Calculated properties

bare Pt(111), surface Pt atom (bonded to 9 Pt, and to W of the adsorbate; 0.1 Å above the adsorbate-free surface's top heavy atom; one of 3 alike) beside the adsorbed product of the step WCl4* → WCl3* + Cl* (earlier: WCl5 dissociates at its bond to Cl), coverage 0.94 per nm²
functional: PBEsol ΔSCF on r²SCAN+rVV10 geometries
remark: its lab check passed, but had no case like this; the program warned about the relaxation's electronic state; the product may have lower forms
Pt 4f7/2 binding energy (referenced to the Fermi level, calibrated to one measured line): 71.37 eV
Pt 4f7/2 core-level shift with respect to the substrate line: 0.31 eV